First-principles data

HCOOH* → CHOH* + O* on Mo(110) precovered with 10.7 CO/nm², 1.12 nm² cell | harmonic transition-state theory on rev-vdW-DF2 (remark: this method missed its lab check on clean surfaces' barriers) | log10 of the forward rate constant in s⁻¹ (200 °C): 5.2 | log10 of the forward rate constant in s⁻¹ (300 °C): 6.5 | log10 of the forward rate constant in s⁻¹ (400 °C): 7.4 | log10 of the backward rate constant in s⁻¹ (300 °C, per site at unit coverages): 1.0
Si3H8* splitting into SiH3SiH2* and SiH3* on the (111) facet of C54-TiSi2, Si-terminated, with 5.9 I per nm² preadsorbed, 1.36 nm² cell | harmonic transition-state theory on rev-vdW-DF2 (remark: this method missed its lab check on clean surfaces' barriers; it may split as it lands; the layer has a lower arrangement that the search missed; the layer rearranges into a higher form than its reference, and a lower one may exist) | log10 of the forward rate constant in s⁻¹ (200 °C): -2.3 | log10 of the forward rate constant in s⁻¹ (300 °C): -0.2 | log10 of the forward rate constant in s⁻¹ (400 °C): 1.4
CCHCHCCHC* → CCHCHC* + CHC* on Al/Ru-terminated RuAl(110) | harmonic transition-state theory on RPBE//rev-vdW-DF2 | log10 of the forward rate constant in s⁻¹ (200 °C): 2.7 | log10 of the forward rate constant in s⁻¹ (300 °C): 4.6 | log10 of the forward rate constant in s⁻¹ (400 °C): 5.9 | log10 of the backward rate constant in s⁻¹ (300 °C, per site at unit coverages): 2.8
reaction Al(hfac)I2* → Al(hfac)I* + I* on Al/Cu-terminated η2-CuAl(001) (axes b < c < a), hfac: hexafluoroacetylacetonate | harmonic transition-state theory on RPBE//rev-vdW-DF2 | log10 of the forward rate constant in s⁻¹ (200 °C): 12.1 | log10 of the forward rate constant in s⁻¹ (300 °C): 12.2 | log10 of the forward rate constant in s⁻¹ (400 °C): 12.2 | log10 of the backward rate constant in s⁻¹ (300 °C, per site at unit coverages): 3.7 | log10 of the reaction probability per collision from the gas (300 °C): -0.5